{"compound": "AgNa2N", "space_group": "P4/mmm, #123", "method": "MS2", "computed E_gap [eV]": 0.00}
{"compound": "Ba3Fe2Ge4O14", "space_group": "C2, #5", "method": "PBE+U", "cell length a [angstrom]": 15.17, "lattice parameter b [angstrom]": 8.371, "c-axis length [angstrom]": 5.380, "interaxial angle β in the conventional cell [degrees]": 91.90}
{"compound": "Cd4HgS5", "space_group": "I-4m2, #119", "method": "GGA-PBE", "CBM effective mass [m₀]": 0.09}
{"compound": "GaAlP2", "space_group": "Pmn2_1, #31", "system": "-1.5% biaxial strain in the (001) plane", "method": "GGA-PBEsol", "lowest optical phonon frequency at Γ (imaginary shown as negative) [cm^-1]": 90.24, "mean electronic dielectric constant ε∞": 9.360, "static refractive index n(0) averaged over directions": 3.059}
{"compound": "Na4Br3Cl", "space_group": "Pm-3m", "system": "+2% biaxial strain in the (001) plane, other dimensions held", "method": "LDA", "CBM effective mass [m₀]": 0.31}
{"compound": "WTi3SSe7", "space_group": "P3m1, #156", "method": "HSE03", "remark": "doubtful: the step to a band edge, which was taken from another method's bands, may not hold here", "computed E_gap [eV]": 0.00}
{"compound": "Fe4Co3Pt", "space_group": "Cmmm", "system": "-1% uniaxial strain along [010]", "method": "MACE-MPA-0 (machine-learned potential)", "energy relative to the unstrained structure [meV atom⁻¹]": 0.407, "σ_uniaxial (tensile > 0) [GPa]": -1.072}
{"compound": "KBiHf2O6", "space_group": "Pmm2", "system": "at 2.5 GPa", "method": "HSE06@PBE", "computed smallest valence-to-conduction band gap at the same k-point [eV]": 5.080}